| formula | case | method | remark | minority-channel V d-level centroid in the conduction band, E − E_VBM [eV] | bottom of the minority-spin vanadium d level in the conduction band above the valence band edge [eV] | E_top(V d, minority spin, in CB) − E_VBM [eV] | electron occupancy of the spin-down (minority) V d level in the conduction band [%] | percentage of the minority-spin V d level in the conduction band residing on the V atom [%] |
|---|---|---|---|---|---|---|---|---|
| Si3Ge:V (P-4m2, [V] = 7.5×10²⁰ cm⁻³, 2.08% of Si sites) | ordered alloy, periodic neutral dopants, site beside 2 Si and 2 Ge, undoped r2SCAN lattice, site symmetry mm2, no SOC | r2SCAN | not checked against measurements; another form is close in energy, and other methods may prefer it | 1.50 | 0.75 | 2.97 | 0.0 | 48 |